First-principles data

Li4BaSrCaSi2N6 (space group C2) by DFT-r2SCAN → formation energy per atom -1.0 eV atom⁻¹
triclinic HfTi8Si15O48 (space group P1, #1) by r2SCANh → formation energy per atom -3.1 eV atom⁻¹
Rb4P3 (space group Cmcm) by r2SCAN+rVV10 → density ρ 3.15 g cm⁻³, formation energy with respect to competing phases 2 meV atom⁻¹, atomisation energy per atom 2.50 eV atom⁻¹
orthorhombic Zr4Mn5Ni3 (space group Amm2, #38) by DFT-r2SCAN → mean formation energy of a set of vacancies 2.03 eV
ScRu3Al2 (space group Cmmm), (010) surface by DFT-r2SCAN (remark: on (010), next to Al, Ru and Sc) → r2SCAN energy of N2 fragments coadsorbed on neighboring sites -1.25 eV
rhombohedral LiAlCr3VO8 (space group R3m, #160) by r2SCAN+U → computed min. direct gap 1.58 eV
trigonal K6Na6C28H9 (space group P3, #143) by r2SCAN+rVV10 → density ρ 1.88 g cm⁻³, formation energy with respect to competing phases 45 meV atom⁻¹, atomisation energy per atom 5.18 eV atom⁻¹, density of states at the Fermi level 0.14 per eV per atom
cubic Fe3InN (space group Pm-3m, #221) by DFT-r2SCAN → magnetic moment 0.0 Bohr magnetons per atom
tetragonal Mg15PdHf16N32 (space group I-4m2, #119), (105) surface plane by DFT-r2SCAN → specific surface energy 1.7 J/m^2
tetragonal Pb15PdS32 (space group I4, #79), (001) surface plane by DFT-r2SCAN → specific surface energy 0.3 J/m^2
rhombohedral molybdenum dinitride (space group R-3m, #166) by r2SCAN+rVV10 → formation energy per atom -0.2 eV atom⁻¹
orthorhombic K3HI2 (space group Pnma, #62) by r2SCAN+rVV10 → average volume per atom 36 Å^3/atom
orthorhombic LaUPt2 (space group Pmmn, #59) by DFT-r2SCAN → formation energy per atom -1.1 eV atom⁻¹
tetragonal yttrium arsenate (space group P4/nbm, #125) by a search for surface states (r2SCAN) → computed extent of unoccupied surface states into the band gap 0.00 eV, computed intrusion of filled surface bands into the bulk gap 0.00 eV, computed total extent of surface states into the band gap 0.00 eV
Bi5NiPd10Te7 (space group Cm) by DFT-r2SCAN → G 25 GPa, tensile modulus 69 GPa
cubic BaZn4Se5 (space group P213, #198) by a learned potential, on a structure that the potential relaxed and DFT didn't → equilibrium volume V0 from ML force field relaxation only (no DFT relaxation) 24.86 Å^3/atom, MLFF formation energy E_form of the MLFF-optimised structure without DFT re-optimisation -1.109 eV atom⁻¹, ΔE_MLIP vs. competing phases (MLIP-relaxed, not DFT-relaxed) 99 meV atom⁻¹
monoclinic LaTh3C4 (space group Cm, #8) by r2SCAN+rVV10 (remark: the magnetic order is undecided) → magnetic moment 0.1 Bohr magnetons per atom
YSiTe3 (space group R-3), (0001) surface by band alignment in G0W0 (on r2SCAN's bands) → G₀W₀ ionisation potential (IP) 6.79 eV, electron affinity from one-shot GW 4.75 eV
Ta2Co3Al (space group P63/mmc) by DFT-r2SCAN → G 93 GPa, tensile modulus 241 GPa
Fe2Co3NiAl2 (space group Pn-3m) by DFT-r2SCAN → average volume per atom 12 Å^3/atom
orthorhombic Sr8Ti7O20(O2)2 (space group Aea2, #41) by r2SCAN+U → formation energy per atom -3.3 eV atom⁻¹
monoclinic ZrSn3O8 (space group P2/m, #10) by DFT-r2SCAN → density ρ 6.47 g cm⁻³, formation energy with respect to competing phases 20 meV atom⁻¹, atomisation energy per atom 5.50 eV atom⁻¹
tetragonal AlPaS4 (space group I41/amd, #141) by DFT-r2SCAN → average volume per atom 24 Å^3/atom
triclinic barium hexatitanate (space group P-1, #2), (21-1) surface plane by DFT-r2SCAN → specific surface energy 0.9 J/m^2